Be at the Σ3 (112)[1-10] symmetric tilt grain boundary in bcc Mo, substituting on the most open Mo site, one solute atom per 0.73 nm² by r²SCAN (remark: this method missed its lab check) => E_seg relative to a substitutional site in bulk Mo (negative if bound) 0.14 eV